Simulation summary

r²SCAN gives La₂TaIr₃ (space group R3̄m, no. 166) a states at Fermi level with spin-orbit coupling of 0.58 per eV per atom and a cohesive energy with spin-orbit coupling of 6.48 eV/atom.

r²SCAN gives Ti₃Ir₃Al₂ (space group R3m, no. 160) an electrons per atom (filled shells, Ti 3d) of 2.9, a band centre from the valence band top (filled shells, Ti 3d) of -2.52 eV, an electrons per atom (filled shells, Ir 5d) of 8.0, a band centre from the valence band top (filled shells, Ir 5d) of -3.80 eV, an electrons per atom (filled shells, Al 3p) of 2.4 and a band centre from the valence band top (filled shells, Al 3p) of -4.15 eV.

r²SCAN predicts that CoRuAlGe (space group F4̄3m, no. 216) has an absorption of a small sphere in water (400 to 700 nm) of 15 μm²/μm³ and an absorption of a small sphere in water (700 to 1350 nm) of 5.6 μm²/μm³.

r2SCAN+rVV10 predicts that C14H26Cu2N4O10 (space group P-1) has an elastic constant (C44) of 18.7 GPa, an elastic constant (C55) of 18.0 GPa, an elastic constant (C66) of 8.6 GPa, an elastic constant (C14) of 0.9 GPa, an elastic constant (C15) of 6.7 GPa and an elastic constant (C16) of -1.8 GPa.